{"compound": "BaRhAgGe", "space_group": "P4/nmm", "method": "r2SCAN", "bulk modulus B_0 [GPa]": 54}
{"compound": "hexagonal YCuP (yttrium copper phosphide)", "space_group": "#187", "method": "r2SCAN", "bulk modulus B_0 [GPa]": 117}
{"compound": "HfTiRh", "space_group": "P4/nmm", "method": "r2SCAN", "bulk modulus B_0 [GPa]": 164}
{"compound": "MgNi4Sn6", "space_group": "I-42m", "method": "r2SCAN", "bulk modulus B_0 [GPa]": 92}
{"compound": "monoclinic InSb2Se", "space_group": "#8", "method": "r2SCAN+rVV10", "bulk modulus B_0 [GPa]": 33}
{"compound": "YMg3Rh", "space_group": "P21/m", "method": "r2SCAN", "bulk modulus B_0 [GPa]": 56}
{"compound": "orthorhombic VAl intermetallic", "space_group": "#65", "method": "r2SCAN", "bulk modulus B_0 [GPa]": 113}
{"compound": "Sr3La2YTe6", "space_group": "C2/m", "method": "r2SCAN+rVV10", "bulk modulus B_0 [GPa]": 49}
{"compound": "monoclinic La4Co2Zn3 intermetallic", "space_group": "#10", "method": "r2SCAN", "bulk modulus B_0 [GPa]": 49}
{"compound": "tetragonal CaFe4Al8 intermetallic", "space_group": "#139", "method": "r2SCAN", "bulk modulus B_0 [GPa]": 103}
{"compound": "tetragonal MgIn3 intermetallic", "space_group": "#139", "method": "r2SCAN", "bulk modulus B_0 [GPa]": 45}
{"compound": "cubic Ti6PtZn intermetallic", "space_group": "#200", "method": "r2SCAN", "bulk modulus B_0 [GPa]": 138}
{"compound": "tetragonal Cr3Fe2N (chromium iron nitride)", "space_group": "#92", "method": "r2SCAN", "bulk modulus B_0 [GPa]": 130}
{"compound": "tetragonal GaAl8 intermetallic", "space_group": "#139", "method": "r2SCAN", "bulk modulus B_0 [GPa]": 89}
{"compound": "CaVF5", "space_group": "P21/c", "method": "r2SCAN+U", "bulk modulus B_0 [GPa]": 56}
{"compound": "YAlGe2", "space_group": "I4/mmm", "method": "r2SCAN", "bulk modulus B_0 [GPa]": 67}